Computed values

## copper iron sulfide (CuFeS<sub>2</sub>) (space group I-4), +1.5% uniaxial deformation along [001]
r2SCAN results
remark: doubtful: the cell may not be fully relaxed
largest single-site spin moment (m<sub>max</sub>): 3.264 μ_B
expt.: unstrained CuFeS2 (chalcopyrite, I-42d): ordered moment 3.9 μB (for Fe)

## weberite-type Gd<sub>3</sub>NbO<sub>7</sub> (space group C222<sub>1</sub>), 5 GPa
HSE06 results
largest single-site spin moment (m<sub>max</sub>): 6.841 μ_B